First-principles data

CH3CH2I on Me-amd-precovered Rh(111) (2.5 Me-amd/nm²), 1.57 nm² cell, Me-amd: N,N'-dimethylacetamidinate | rev-vdW-DF2 (remark: this method missed its lab check on clean surfaces; the clean surface's cell may differ in width) | change in adsorption energy relative to the clean surface (positive = weaker binding) 0.31 eV
N2 adsorbed on Mo(110) precovered with 1.7 C6H6 per nm², 1.75 nm² cell | optB88-vdW//rev-vdW-DF2 (remark: the same calculation in rev-vdW-DF2 missed its lab check on clean surfaces; the clean surface's cell may differ in width) | change in adsorption energy relative to the clean surface (positive = weaker binding) -0.03 eV
atomic H adsorbed on Ru(10-15) precovered with 0.6 cymene per nm², 1.69 nm² cell, cymene: p-cymene | r2SCAN+rVV10//rev-vdW-DF2 (remark: the same calculation in rev-vdW-DF2 missed its lab check on clean surfaces; the search may have missed a lower arrangement of the layer; the clean surface's cell may differ in width) | change in adsorption energy relative to the clean surface (positive = weaker binding) -0.08 eV